First-principles data

| Compound | System | Method | Remark | O K-edge XAS peak cross-section (1st of 3 peaks) [Mb] | O K-edge XANES peak height (absolute cross section, 2nd of 3 peaks) [Mb] | O K-edge NEXAFS cross section at the 3rd of 3 maxima [Mb] |
|---|---|---|---|---|---|---|
| amorphous In-Ga-Zn-O (In:Ga:Zn = 1:4:1) | O atom (neighbours Ga at 1.85 Å (which has 3 O), Zn at 1.95 Å (4 O), In at 2.06 Å (6 O); 3.23 Å from the defect) at an O vacancy (charge 0; the missing O was bonded to 3 Ga; nearest metals Ga at 1.4 Å, Ga at 1.6 Å, Ga at 2.1 Å, Ga at 2.8 Å and Ga at 3.4 Å), 1 eV smearing, energy calibration from the experimental ZnO peak position | r2SCAN with a full core hole | not checked against measurements; a learned potential made the glass | 0.95 | 0.62 | 0.55 |